DFT results

NiRhMo<sub>2</sub> (space group #59) (+1.5% biaxial strain in the (001) plane) was studied in PBEsol, where its computed E<sub>gap</sub> equals 0.00 eV. Au4SnGeSb2 (space group Imma) (Imma order with 46% unlike pairs) was studied in HSE06, where its computed E<sub>gap</sub> equals 0.00 eV. Ca₂HFBr₂ (space group P4̄m2) was studied in HSE06, where its computed E<sub>gap</sub> equals 5.60 eV. Within HSE06, Al<sub>4</sub>In<sub>2</sub>CdLa (space group #123) (+3% uniaxial strain along [110], other dimensions held) is found to have a computed E<sub>gap</sub> of 0.00 eV. Within HSE06+D3(BJ), SnHfSe<sub>2</sub>Te<sub>2</sub> (space group #156) (at 3 GPa) is found to have a computed E<sub>gap</sub> of 0.00 eV. Ni<sub>15</sub>CoMn<sub>4</sub> (space group #123) was studied in r2SCAN, where its computed E<sub>gap</sub> equals 0.00 eV. C<sub>10</sub>H<sub>11</sub>NTe (space group #2) (at 2 GPa) was studied in DD-RSH-CAM, where its computed E<sub>gap</sub> equals 4.61 eV. AlFeLa<sub>2</sub>Se<sub>6</sub> (space group #225) was studied in HSE06 (remark: doubtful: the run may have ended in a false, metastable or unconverged electronic or spin state), where its computed E<sub>gap</sub> equals 0.00 eV. CoSnAl2 (space group Cmcm) (on the lattice of CoGaAl2) was studied in r2SCAN, where its computed E<sub>gap</sub> equals 0.00 eV. Al<sub>4</sub>Co<sub>5</sub>Ti (space group #123) was studied in TM, where its computed E<sub>gap</sub> equals 0.00 eV. Within HISS, PtNiTe<sub>10</sub> (space group #12) (+2% biaxial strain in the (001) plane, other dimensions held) is found to have a computed E<sub>gap</sub> of 0.00 eV. Bi<sub>2</sub>TeO<sub>6</sub> (space group #41) was studied in LDA, where its computed E<sub>gap</sub> equals 1.21 eV. GaB2NP2 (space group P3m1) (on the lattice of GaB2NAs2) was studied in MS2, where its computed E<sub>gap</sub> equals 0.96 eV. AgCuCs<sub>4</sub>As<sub>2</sub> (space group #12) was studied in PBEsol, where its computed E<sub>gap</sub> equals 0.90 eV. Within HSE06, SnPtS2Te2 (space group P2/m) is found to have a computed E<sub>gap</sub> of 0.67 eV. Cd3Zn3S2Te4 (space group P3m1) was studied in HSE06, where its computed E<sub>gap</sub> equals 0.93 eV. LiTaS3 (space group Pnma) was studied in LDA, where its computed E<sub>gap</sub> equals 0.52 eV. Within SOGGA, Ga<sub>4</sub>C<sub>3</sub> (space group #166) (on the lattice of Al4C3) is found to have a computed E<sub>gap</sub> of 0.63 eV. MnPdHf (space group #107) was studied in r2SCAN (remark: not the ground state), where its computed E<sub>gap</sub> equals 0.00 eV. Within LDA, Hg<sub>2</sub>BeSSe<sub>2</sub> (space group #44) is found to have a computed E<sub>gap</sub> of 0.00 eV. As measured, unstrained WO3 (monoclinic, P21/c) has a band gap of 2.8 eV. Within MS-B86bl, WO<sub>3</sub> (space group #167) (on the lattice of IrO3) is found to have a computed E<sub>gap</sub> of 1.88 eV. MoRu2Zn (space group Fm-3m) was studied in HSE06, where its computed E<sub>gap</sub> equals 0.00 eV. Experiment gives unstrained BN (hexagonal, P63/mmc) a band gap of 6.4 eV (approximate). h-BN (space group #194) (-2.4% uniaxial strain along [1-100]) was studied in GW (G₀W₀@PBE), where its computed E<sub>gap</sub> equals 5.17 eV. AgFe<sub>2</sub>Se<sub>2</sub> (space group #139) was studied in revTPSS, where its computed E<sub>gap</sub> equals 0.00 eV.